* zinc-blende SiGe [F-43m], Fe on Si's site, an ordered alloy, in its lowest form at each charge: DD-r2SCAN (remark: the spin is unsure; not checked against measurements) relaxation volume in charge state 0 2.6 Å3, slope of the defect formation energy versus biaxial strain in the (001) plane (tensile positive) for charge state 0 -19 meV/%, strain sensitivity of the defect formation energy under [110] uniaxial tensile stress, signed minimum over orientations (q = 0) -36 meV/%, rate of change of the formation energy with uniaxial-stress tensile strain along [110], q = 0, highest value over orientations 18 meV/%
* thermal ALD of Ru on Ru(10-15) from Ru(EtCp)(dmpd), then HCOOH, doses: 10 Pa for 2 s then 100 Pa for 10 s, with 5 s purges, dmpd: 2,4-dimethylpentadienyl: a mean-field microkinetic model on rev-vdW-DF2 (worse than guessing on published processes) (remark: this model missed its lab check; every site acts as a step edge in the model; the precursor already loosens a ligand as it lands; the model has no sink for the precursor's carbon, so any that stays limits growth; rests on which adsorbates are assumed to crowd each other; the precursor may go on decomposing, so the real window may end far lower; the film may be impure) minimum ALD-window substrate temperature (50–400 °C scanned) 350 °C
* inward H diffusion at W(100), 1.2 hydrogen atoms nm⁻², shallow (≤ 2.15 Å) to deeper (2.15–4.3 Å) subsurface site, each the most stable in its range, no quantum tunneling: RPBE + harmonic transition-state theory on rescaled rev-vdW-DF2 geometries and vibrations (remark: the same calculation in rev-vdW-DF2 missed its lab check) log₁₀(k/s⁻¹) at 200 °C 9.0, log₁₀(k/s⁻¹) at 300 °C 9.7, log₁₀(k/s⁻¹) at 400 °C 10.3
* oxidative addition (OA) of gaseous PH3 to gaseous Rh(acac)(CO) giving gaseous RhH(acac)(PH2)(CO), acac: acetylacetonate: ωB97X-D3(BJ) (remark: the bond is only partly broken in the product) Rh Hirshfeld charge (product) 0.25 e
* HfSiO4 (hafnium orthosilicate) [I41/amd, #141], pair made of substitutional titanium on the hafnium site and the silicon vacancy, ground-state configuration in each charge state: DFT-r2SCAN (remark: not checked against measurements) relaxation volume in charge state -3 with the Fermi level at the valence band maximum 6.4 Å3, relaxation volume at charge -3, Fermi level at the bottom of the conduction band -5.5 Å3
* monoclinic zirconium oxide, substitutional nickel on the zirconium site, charge +2, spin 1, about C1 symmetry, nucleus: Ni with 6 O at 1.84 to 2.00 Å, part of the defect, 1.92 Å from the atom with the most spin: PBEsol on HSE06 geometries (remark: transition-metal guests' couplings missed their lab check; a lower, rearranged state exists; much of the isotropic part may be the PAW potential's error; the orbital term is left out, and may be large) ⁶¹Ni isotropic hyperfine coupling constant a_iso 7.89 MHz
* surface-hydroxylated (0001) α-Al2O3 (areal density of bridging OH = 15.3 nm⁻²), C atom (in a molecule with no bond to the surface; bonded to 2 H, N and C; one of 2 alike) of intact adsorbed trimethyl(pyrrolidino)silane, surface coverage 0.73 nm⁻²: HSE06 ΔSCF on r2SCAN+rVV10 geometries (remark: its lab check passed, but had no case like this) BE(C 1s) relative to E_vac of the surface prior to adsorption (single-line experimental calibration) 290.17 eV
* (0001)-oriented α-quartz (SiO2) with 9.7 × 10¹⁴ geminal surface hydroxyls per cm², etch step (*O)2SiF2 + HCl(g) + NH3(g) → (*O)SiClF2 + *OH + NH3(g) (HCl breaking the Si-O back bond, with NH3 as the proton's relay), simulation box with 1.44 nm² in-plane area: HSE06-D3(BJ)//r2SCAN+rVV10 (remark: not checked against measurements; a proton is already shared or passed in the adsorbed state) energy change on co-adsorbing the two unreacted molecules (negative means bound) -1.54 eV
* H-decorated V_O near the interface between amorphous SiO2 and monolayer MoS2, at a depth of 1.8 Å in amorphous SiO2 from interface 1: HSE06+D3(BJ) (remark: one site in one model; not checked against measurements) passivation reaction energy (negative if exothermic) exchanging atoms with H2 molecules at a Fermi level at mid-gap of monolayer MoS2 -0.42 eV
* H loss from SiH3N(CH3)2* to give SiH2N(CH3)2* and H* on the Si-terminated (112) facet of tetragonal-phase WSi2 already carrying 8.0 Cl adatoms per nm², slab area 1.24 × 10⁻¹⁴ cm² per cell: harmonic transition-state theory on rev-vdW-DF2 (remark: this method missed its lab check on clean surfaces' barriers; the layer has a lower arrangement that the search missed; the surface itself rearranges; may include a further rebuilding of the surface; may be too fast, as any rise to the separated fragments isn't counted) log10(sr) at 300 °C, with sr the reactive sticking coefficient without blocking by the layer -14.6
* h-BN [P63/mmc], O on N's site next to a vacancy of B, at the measured lattice, charge 0, spin 1, about C2v symmetry, nucleus: O with 2 B at 1.38 Å, part of the defect, 2.76 Å from the atom with the most spin: PBEsol on HSE06 geometries isotropic ¹⁷O HFCC -22.6 MHz, anisotropic ¹⁷O hyperfine coupling constant b (A∥ = a + 2b) -5.23 MHz, ¹⁷O quadrupolar coupling constant CQ -4.60 MHz, Voronoi spin population of the atom 0.067 electrons
* the aqueous oxidation of the Ge-Ge bond of GeH(GeH3)2-GeH3 (a cluster model of germanium) by peracetic acid with HF, 3 further explicit waters, etchant at 1 mol/L, its parts already together, one-step oxidation: ωB97M-V/SMD//B3LYP-D4 (remark: this method missed its lab check; the change with temperature is unreliable; B3LYP-D4 and ωB97M-V disagree, so the saddle may be misplaced; probably too high, as this functional overestimates saddles with a long O-O bond; ωB97M-V's barriers for Ge and SiGe are far above those from measured etch rates) largest free energy barrier at 80 °C measured from the reactants or any preceding minimum 154.9 kJ mol⁻¹, lg(k/s⁻¹) per bond from Eyring theory at 80 °C and c(preassociated etchant) = 1 mol/L -10.1
* aqueous conversion of [WCl2(OH)4]²⁻ (octahedral, triplet) to [WOCl2(OH)2]²⁻ (trigonal bipyramidal, singlet), water in the balanced reaction taken as liquid: ωB97M-V/SMD//B3LYP-D4 with no outer waters (remark: not checked against measurements) change in standard Gibbs free energy at 25 °C 40.3 kJ mol⁻¹
* Ni2Si (dinickel silicide) [Pnma, #62], helium interstitial, most stable site, He next to 2 Ni, host Ni displaced off the lattice sites, He taken from He gas: RPBE on rescaled r2SCAN geometries (remark: not checked against measurements) dissolution energy neglecting zero-point vibrations 4.59 eV, heat of solution with the ZPE correction calculated in r2SCAN 4.72 eV
* osmium-doped 2H-MoS2 (P63/mmc) at a doping level of 7.7×10²⁰ atoms/cm³ (4.17% Mo-site substitution), bulk van der Waals crystal, ordered neutral dopants, lattice fixed at undoped-host r2SCAN+rVV10 values, mm2 (C2v) site, without spin-orbit coupling: TASK on r2SCAN+rVV10 geometries (remark: not checked against measurements) ΔE_VBM (doped minus undoped, host cores aligned) -0.076 eV, unfolded spectral weight of the valence band maximum 87 %, Os contribution to the valence band maximum 6.9 %, CBM energy of the doped crystal relative to the pristine CBM, after alignment at the host cores 0.013 eV, unfolded spectral weight of the conduction band minimum 77 %, atom-projected weight of Os at the conduction band edge EC 1.4 %
* a single Mn adatom on monolayer WS2 under 1.5% of biaxial tension: transition-state theory on HSE06//r2SCAN+rVV10 with r2SCAN+rVV10's prefactor (remark: the same calculation in r2SCAN+rVV10 missed its lab check on barriers; functionals disagree on its spin) hopping rate per path in the easiest direction at 25 °C 1.2e+11 s⁻¹
* a single Pt adatom at an A step (with a square microfacet) of Co(0001): transition-state theory on RPBE (remark: the same calculation in r2SCAN+rVV10 missed its lab check on barriers) edge-diffusion jump rate per path along the base of the step at 25 °C 3300 s⁻¹, edge-diffusion jump rate per path along the base of the step at 100 °C 200000 s⁻¹, edge-diffusion jump rate per path along the base of the step at 250 °C 2.2e+07 s⁻¹, edge-diffusion jump rate per path along the base of the step at 400 °C 2.9e+08 s⁻¹
* amorphous indium zinc oxide with an atomic In:Zn ratio of 1:2, O atom (bonded to 3 Zn; to 4 Zn without the defect; 2.73 Å from the defect) at interstitial H (charge -1; as H on metal; nearest metals Zn at 1.7 Å, In at 2.0 Å, Zn at 2.7 Å, In at 2.8 Å and Zn at 2.9 Å): LAK on r2SCAN geometries (remark: such values missed their lab check; a learned potential made the glass; usually not the lowest form at this charge; includes a lasting rearrangement of the glass) ¹⁷O QCC (C_Q) 4.66 MHz
* precursor complex in the gas-phase ligand metathesis of WBr5 with SiH3N(CH3)2 yielding W(N(CH3)2)Br4 and SiH3Br, spin doublet: PBE0-D3(BJ)//ωB97X-D3(BJ) (remark: not checked against measurements; strong spin-orbit coupling is left out) enthalpy at 298 K with respect to the infinitely separated reactants -65.5 kJ mol⁻¹
* MgO [Fm-3m], Ti on Mg's site next to a vacancy of Mg, charge -1, spin 1/2, about Cs symmetry, nucleus: Mg with 6 O at 2.09 to 2.12 Å, 3.04 Å from the atom with the most spin, mean of 2 alike: DFT-HSE06 CQ(²⁵Mg) -1.00 MHz, quadrupolar asymmetry parameter ηQ 0.66, Voronoi spin population of the atom 0.001 electrons
* single lead atom on the (111) face of palladium: RPBE (remark: the same calculation in r2SCAN+rVV10 missed its lab check on barriers; the slab's magnetism may be an artefact) minimum activation energy for surface diffusion by hopping 0.098 eV
* CoSi2 [Fm-3m], Be migration by the vacancy mechanism, on Si's site, paired with a vacancy of Si: PBEsol on r2SCAN geometries (remark: not checked against measurements) solute–vacancy binding enthalpy at 0 K (positive when the pair is bound) 0.04 eV
* layered hexagonal (held flat) AlN with Zn on 8.33% of the cation sites and Hf on 8.33% of the cation sites, clamped to the wurtzite phase's (0001) plane at +1% biaxial strain, one quasi-random Al40Zn4Hf4N48 cell: r2SCAN+rVV10 (remark: not checked against measurements) lattice constant a 3.193 angstrom, unit-cell parameter c 4.468 angstrom
* Ti2AlC [P63/mmc, #194], V_Al–N complex, N adjacent to 2 Al and 2 Ti: DFT-r2SCAN net Bader charge of nitrogen -2.04 e, N Bader volume 17.8 Å3